First-principles data

amorphous InGaZnO4 of low density (4.75 g/cm³), H atom (neighbours Zn at 1.64 Å (which has 3 O), In at 2.12 Å (4 O), Zn at 2.13 Å (4 O); nearest O at 2.48 and 2.61 Å) at interstitial H (charge -1; as H on metal; nearest metals Zn at 1.6 Å, In at 2.1 Å, Zn at 2.1 Å, Ga at 3.0 Å and In at 3.2 Å) / HSE06 on r2SCAN geometries (remark: such values missed their lab check, which had only other elements; a learned potential made the glass; usually not the lowest form at this charge) / NQCC C_Q for ²H 0.051 MHz / EFG tensor asymmetry 0.60
amorphous InGaZnO_x (In/Ga/Zn molar ratio 1/3/2), H atom (neighbours Zn at 1.65 Å (which has 3 O), Zn at 1.69 Å (3 O); nearest O at 2.53 and 2.63 Å) at interstitial H (charge -1; as H on metal; nearest metals Zn at 1.7 Å, Zn at 1.7 Å, Zn at 2.4 Å, Zn at 3.1 Å and In at 3.1 Å) / r2SCAN meta-GGA (remark: such values missed their lab check, which had only other elements; a learned potential made the glass; usually not the lowest form at this charge) / NQCC C_Q for ²H 0.084 MHz / EFG tensor asymmetry 0.11
amorphous InGaZnO_x (In/Ga/Zn molar ratio 4/1/1), H atom (of a hydroxyl; nearest O at 1.007 and 1.66 Å; its O has In at 2.22 Å (which has 6 O), In at 2.28 Å (5 O), In at 2.30 Å (5 O)) at interstitial H (charge +1; as a hydroxyl; nearest metals In at 2.7 Å, Ga at 2.7 Å, In at 2.7 Å, In at 2.8 Å and In at 2.9 Å) / r2SCAN meta-GGA (remark: such values missed their lab check, which had only other elements; a learned potential made the glass) / NQCC C_Q for ²H 0.178 MHz / EFG tensor asymmetry 0.04
amorphous In-Ga-Zn oxide (In:Ga:Zn = 1:2:1), H atom (neighbours Zn at 1.70 Å (which has 3 O), In at 1.95 Å (5 O); nearest O at 2.56 and 2.70 Å) at an O vacancy holding two H (charge +2; as one H on metal and a hydroxyl; the missing O was bonded to 1 In, 2 Ga and 1 Zn; nearest metals Zn at 1.8 Å, In at 2.0 Å, Ga at 2.4 Å, Ga at 2.8 Å and Ga at 3.2 Å) / HSE06 on r2SCAN geometries (remark: such values missed their lab check, which had only other elements; a learned potential made the glass; includes a lasting rearrangement of the glass) / NQCC C_Q for ²H 0.056 MHz / EFG tensor asymmetry 0.33
amorphous InGaZnO_x (In/Ga/Zn molar ratio 2/1/1), H atom (of a hydroxyl; nearest O at 0.986 and 1.80 Å; its O has In at 2.22 Å (which has 5 O), In at 2.30 Å (6 O), In at 2.45 Å (6 O)) at interstitial H (charge +1; as a hydroxyl; nearest metals In at 2.6 Å, Ga at 2.6 Å, In at 2.6 Å, Ga at 2.6 Å and In at 2.9 Å) / HSE06 on r2SCAN geometries (remark: such values missed their lab check, which had only other elements; a learned potential made the glass; includes a lasting rearrangement of the glass) / NQCC C_Q for ²H 0.234 MHz / EFG tensor asymmetry 0.10
amorphous oxide of In and Ga in the atomic ratio 3:1, H atom (neighbours In at 1.83 Å (which has 5 O), In at 1.98 Å (4 O); nearest O at 2.32 and 2.54 Å) at an O vacancy holding two H (charge 0; as two H on metals; the missing O was bonded to 3 In; nearest metals In at 1.9 Å, In at 2.1 Å, In at 2.1 Å, In at 3.7 Å and In at 3.7 Å) / LAK on r2SCAN geometries (remark: such values missed their lab check, which had only other elements; a learned potential made the glass) / NQCC C_Q for ²H 0.044 MHz / EFG tensor asymmetry 0.51
amorphous Ga2O3, H atom (neighbours Ga at 1.54 Å (which has 3 O), Ga at 1.86 Å (4 O); nearest O at 2.27 and 2.43 Å) at interstitial H (charge -1; as H on metal; nearest metals Ga at 1.5 Å, Ga at 1.9 Å, Ga at 2.9 Å, Ga at 3.2 Å and Ga at 3.3 Å) / r2SCAN meta-GGA (remark: such values missed their lab check, which had only other elements; a learned potential made the glass; usually not the lowest form at this charge) / NQCC C_Q for ²H 0.096 MHz / EFG tensor asymmetry 0.16
amorphous InGaZnO_x (In/Ga/Zn molar ratio 2/2/1), H atom (of a hydroxyl; nearest O at 0.970 and 2.11 Å; its O has Zn at 2.04 Å (which has 5 O), In at 2.23 Å (6 O), In at 2.38 Å (7 O)) at interstitial H (charge +1; as a hydroxyl; nearest metals In at 2.5 Å, In at 2.7 Å, In at 2.7 Å, In at 2.7 Å and Zn at 2.7 Å) / LAK on r2SCAN geometries (remark: such values missed their lab check, which had only other elements; a learned potential made the glass; includes a lasting rearrangement of the glass) / NQCC C_Q for ²H 0.278 MHz / EFG tensor asymmetry 0.05
amorphous oxide of In and Zn in the atomic ratio 1:1, H atom (of a hydroxyl; nearest O at 0.990 and 1.66 Å; its O has Zn at 2.02 Å (which has 4 O), In at 2.21 Å (6 O), Zn at 2.27 Å (5 O)) at interstitial H (charge +1; as a hydroxyl; nearest metals Zn at 2.4 Å, In at 2.5 Å, Zn at 2.6 Å, In at 2.6 Å and In at 2.7 Å) / LAK on r2SCAN geometries (remark: such values missed their lab check, which had only other elements; a learned potential made the glass) / NQCC C_Q for ²H 0.211 MHz / EFG tensor asymmetry 0.09
amorphous InGaZnO_x (In/Ga/Zn molar ratio 1/1/4), H atom (of a hydroxyl; nearest O at 0.979 and 1.72 Å; its O has Zn at 1.96 Å (which has 4 O), Zn at 1.99 Å (5 O), In at 2.21 Å (4 O)) at interstitial H (charge -1; as a hydroxyl; nearest metals Zn at 2.4 Å, Zn at 2.6 Å, Zn at 2.6 Å, Ga at 2.7 Å and In at 2.7 Å) / r2SCAN meta-GGA (remark: such values missed their lab check, which had only other elements; a learned potential made the glass; the structure isn't a minimum in HSE06; it may ionize in a larger cell; metals trap two of the electrons, and in HSE06 such forms are almost never as stable as charge +1) / NQCC C_Q for ²H 0.239 MHz / EFG tensor asymmetry 0.03
amorphous InGaZnO_x (In/Ga/Zn molar ratio 5/1/3), H atom (of a hydroxyl; nearest O at 0.997 and 1.74 Å; its O has Zn at 1.96 Å (which has 4 O), In at 2.20 Å (6 O), In at 2.63 Å (6 O)) at interstitial H (charge +1; as a hydroxyl; nearest metals Zn at 2.4 Å, In at 2.5 Å, In at 2.8 Å, In at 3.0 Å and In at 3.1 Å) / LAK on r2SCAN geometries (remark: such values missed their lab check, which had only other elements; a learned potential made the glass) / NQCC C_Q for ²H 0.199 MHz / EFG tensor asymmetry 0.11
amorphous InGaZnO_x (In/Ga/Zn molar ratio 2/3/1), H atom (of a hydroxyl; nearest O at 0.985 and 1.95 Å; its O has Ga at 2.02 Å (which has 5 O), Ga at 2.06 Å (5 O), Zn at 2.06 Å (5 O)) at interstitial H (charge +1; as a hydroxyl; nearest metals Ga at 2.6 Å, Zn at 2.6 Å, Ga at 2.6 Å, Ga at 2.9 Å and Ga at 3.3 Å) / r2SCAN meta-GGA (remark: such values missed their lab check, which had only other elements; a learned potential made the glass) / NQCC C_Q for ²H 0.237 MHz / EFG tensor asymmetry 0.02